Within SevenNet-0 (machine-learned potential), a neutral Si monovacancy (V_Si) in Co3Si (cobalt silicide) in Fm-3m, cubic (supercell of 32 atoms, under cobalt-rich conditions) is found to have an E_form of 1.73 eV.

The (100) surface plane of CoNiCu intermetallic in P4/nmm, tetragonal (d_slab = 4.9 Å) was studied in GGA-PBEsol, where its average DOS within approximately ±0.2 eV of the Fermi level equals 1.018 states/eV per atom, its spin polarisation of the electronic states near the Fermi level equals -62.81 % and its highest spin moment of any atom equals 1.881 Bohr magnetons.

Within GGA-PBEsol, a Cu dopant on a Pd site (Cu_Pd) (13-fold site) in Pd6Al5 intermetallic in C2/m, monoclinic (1 out of 18) is found to have a substitution energy of 1.19 eV.

Within r²SCAN+D3(BJ)-ATM, the (110) surface of In2SnS in I-42d (8.8 Å film) is found to have an ionization energy of 4.75 eV.